Computed values

1. TiIrGe (Pnma), (001) surface, 3.7 Å film: GGA-PBEsol work function 3.67 eV
2. AlRh5Sc2B2 (P4/mbm), neutral scandium vacancy, 40-atom supercell: r²SCAN calculated gap between filled and empty levels 0.000 eV
3. famatinite Cu3SbS4 (I-42m), rhenium substitutional on copper (site 1 of 2), 1 in every 12 substituted: LDA density of states within about 0.4 eV of the Fermi level 0.340 states/eV per atom
4. WCa3N3 (P6_3/m): r²SCAN (remark: without LO-TO splitting) highest zone-center phonon frequency 858 cm-1